| crystal | symmetry | system | functional | remark | result |
|---|---|---|---|---|---|
| HfSiO4 | I41/amd | -1% biaxial strain in the (100) plane | WC | - | elastic strain energy 3.895 meV atom⁻¹; mean biaxial stress (tension positive) -5.981 GPa |
| Sc3GaO6 | Cmc2_1, No. 36 | at 12 GPa | CHGNet 0.3.0+D3(BJ) (machine-learned potential) | - | volume per atom 10.4 Å³ per atom |
| Cd4Hg2Se2TeS3 | C2 | at 6 GPa | PET-MAD-S 1.6 (machine-learned potential) | without LO-TO splitting | maximum zone-center phonon frequency (no LO-TO splitting) 312 cm⁻¹ |
| BaZn2Bi2 | Fmmm, No. 69 | - | HSE06 hybrid DFT | - | near-Fermi-level density of states (DOS, window half-width ≈ 0.4 eV) 0.225 states/eV per atom |